Computed values

r2SCAN run on anti-ThCr2Si2-type BiLa2O2, Y on the Bi site (Y_Bi), 1 out of 5 finished: substitution energy = 1.98 eV
PBEsol run on Al4Ga3AuBa2 (P-4m2), Sr on the Ba site (Sr_Ba), 1 out of 8 finished: substitution energy = 0.04 eV
r2SCAN run on InZrY2C (P4/mmm), Cd on the In site (Cd_In), 1 out of 6 finished: substitution energy = 0.89 eV
r2SCAN run on wurtzite-stannite MnCu2SiSe4, Ga on the Si site (Ga_Si), 1 out of 4 finished: substitution energy = -0.41 eV
PBEsol run on D03 Fe3Si, Zn on the Fe site (Zn_Fe) (next to 4 Fe and 4 Si), 1 out of 24 finished: substitution energy = 1.27 eV
r²SCAN+rVV10 run on Pb3S2Te (C2/c), Ag substituting for Pb (site 1 of 2), 1 in 18 (remark: doubtful) finished: substitution energy = 1.23 eV
HSE06 run on fluorite-type Sn2Pt, Y on the Pt site (Y_Pt), 1 out of 8 finished: substitution energy = 2.48 eV
PBEsol run on CdCu2GeS2Te2 (Fmm2), As on the S site (As_S), 1 out of 8 finished: substitution energy = 1.02 eV
PBEsol run on GaNaSi (P-3m1), Mg on the Na site (Mg_Na), 1 out of 18 finished: substitution energy = 0.71 eV
HSE06 run on 3R-InAgO2, Zr on the Ag site (Zr_Ag), 1 out of 16 (remark: doubtful: it includes the strain energy of another functional's geometry) finished: substitution energy = -1.03 eV
r2SCAN run on SnCa2O4 (Pbam), Te on the Ca site (Te_Ca), 1 out of 8 finished: substitution energy = 6.90 eV
MACE-MPA-0 (machine-learned potential) run on NbS2, As on the S site (As_S) in a sheet, 1 out of 24 (remark: doubtful: the cells may differ in a second way, such as a distortion that only some of them made, so their differences needn't come from the stated change) finished: substitution energy = 1.50 eV